Calculations on the IrCoSi$_{2}$(100) surface (P2$_{1}$) (t$_{film}$ = 9.1 Å) with PET-OMat-S (machine-learned potential) yield a surface formation energy of 1.97 J/m^2. With optB88-vdW, we obtain for the In$_{4}$GaP$_{5}$(100) surface (Imm2) (t$_{film}$ = 4.1 Å) an ionization potential of 5.39 eV.